| formula | symmetry | method | result |
|---|---|---|---|
| Li2CeMoN4 | I-42m | r²SCAN | quadrupole resonance frequency of ⁷Li 0.119 MHz; quadrupole coupling of ⁷Li 0.237 MHz |
| Nb3N5 | #63 | the Wannier-Mott model (on r²SCAN's masses and permittivity) | radius of the exciton by the Wannier-Mott model 25.6 Å; binding energy of the exciton by the Wannier-Mott model 0.025 eV |
| Zr5Bi3P | #193 | a learned potential, quasi-harmonic to first order, on a structure that the potential relaxed and DFT didn't | mean linear thermal expansion at 300 K by a learned potential 10.6 10⁻⁶/K; mean linear thermal expansion from 300 to 1000 K by a learned potential 10.9 10⁻⁶/K; mean Grüneisen parameter at 300 K by a learned potential 1.92; thermal pressure coefficient at 300 K by a learned potential 3.49 MPa/K; thermal expansion along a at 300 K by a learned potential 8.3 10⁻⁶/K; thermal expansion along b at 300 K by a learned potential 8.3 10⁻⁶/K |
| LuAsOI | P-3m1 | r²SCAN | mean electron effective mass 0.16 m_e |
| Cs3PdClF4 | #44 | r²SCAN+rVV10 | density 3.92 g/cm³; cohesive energy 3.62 eV/atom |
| NbW2B4 | Immm | GGA-PBE | volume 9.9 Å³/atom |
| LuMgCuAs2 | P3m1 | HSE | net magnetic moment 0.00 μB/atom |
| GaSi2P | #160 | r²SCAN | volume 20.2 Å³/atom |